Computed values

| Formula | Space group | Case | Functional | Remark | Result | observed |
|---|---|---|---|---|---|---|
| orthorhombic MnFe2Pt4Ni5 intermetallic | #25 | +2% biaxial strain in the (100) plane | SevenNet-l3i5 (machine-learned potential) | - | energy difference ΔE with respect to the unstrained lattice 5.084 meV per atom; mean in-plane stress σ_∥ (positive = tensile) 3.099 GPa | - |
| CuPt-ordered InGaSb2 | - | +1% biaxial strain in the (0001) plane | revTPSS | doubtful: the gap is so narrow that the bands may be crossed or inverted | computed E_g^dir 0.045 eV | unstrained Ga0.5In0.5Sb (alloy, F-43m): band gap 0.34 eV |
| monoclinic LuAlSi2O7 | #15 | - | SevenNet-l3i5 (machine-learned potential) | without LO-TO splitting | top zone-centre optical mode 1128 1/cm | - |
| orthorhombic Pb3ZrTi2O9 (lead zirconium titanium oxide) | #35 | - | PBE | - | minimum optical phonon frequency ω_min at the Γ point (imaginary modes negative) 52.46 1/cm | - |